PBE predicts that Ge₃N₄ (germanium(IV) nitride) (Fd-3m) (lattice parameters set to Si₃N₄ values) has a hole effective mass mh* harmonically averaged over directions of 0.882 m_0.